First-principles data

Q: What does r2SCAN give for In₅GaP₃Sb₃ [P3m1]?
A: The cell parameter a is 4.353 Å, the length of lattice vector c is 21.47 Å, the ρ is 5.193 g/cm³ and the mean nearest-neighbour (NN) spacing is 2.614 Å.

Q: What does r2SCAN give for RbRuO₃ [P2₁/c] (remark: not the ground state; doubtful)?
A: The magnetization M is 0.20 μB/atom.

Task: estimate the HSE06 result for AgLi₂IrH₆ [P3̄m1] (-0.5% (0001) biaxial strain).
Answer: V/N 10.7 Å³ per atom

Q: What does PBEsol give for Fe6GaGe [P4/mmm] (-1.5% biaxial strain in the (001) plane)?
A: The cell parameter a is 3.539 Å, the length of lattice vector c is 7.331 Å, the ρ is 8.634 g/cm³, the mean nearest-neighbour (NN) spacing is 2.502 Å, the d_min(Fe–first shell) is 2.502 Å and the longest Fe bond length in the first coordination shell is 2.551 Å.

Q: What does OFR2 give for YZr₂Au₃ [P4/mmm]?
A: The optical reflectance for 589 nm light is 51.49 %, the optical constant n at 589 nm is 1.565, the extinction coefficient at 589 nm is 2.515, the optical constant n at 193 nm is 1.989 and the extinction coefficient at 193 nm is 2.430.

Task: estimate the vdW-DF2 result for C [C2/m] (+1% uniaxial strain along [100], other dimensions held).
Answer: hole effective mass m_h* harmonically averaged over directions 0.571 m₀, strain-induced change in total energy 1.901 meV atom⁻¹ and longitudinal stress in uniaxial tension (+) or compression (−) 9.892 GPa
As measured, unstrained C (diamond, Fd-3m) has a hole mass of 0.75 m_e (Hall effective mass).

Q: What does PET-OMAD-S (machine-learned potential) give for TlHgSbBr₆ [P312]?
A: The ΔE_f is -0.71 eV/atom.

Task: estimate the PBEsol result for RbCr5S8 [C2/m] (+1% biaxial strain in the (001) plane).
Answer: magnetization M 1.07 μB/atom

Task: estimate the HSE06 result for LaWO₄ [Cmmm] (remark: without LO-TO splitting).
Answer: maximum zone-center phonon frequency (no LO-TO splitting) 812 cm⁻¹

Q: What does HSE06 give for Na2ScCoO4 [P2/m]?
A: The computed minimum direct band gap is 3.759 eV.

Task: estimate the PET-OMAD-S (machine-learned potential) result for YGaN2 [P3m1] (on the lattice of InGaN2).
Answer: elastic tensor component C44 4.83 GPa and VRH Poisson's ratio 0.450

Task: estimate the HSE06 result for Cr₅Al₂CN₂ [R3̄m] (ferromagnetic) (remark: doubtful: it includes the strain energy of another functional's geometry).
Answer: ΔE_f -0.10 eV/atom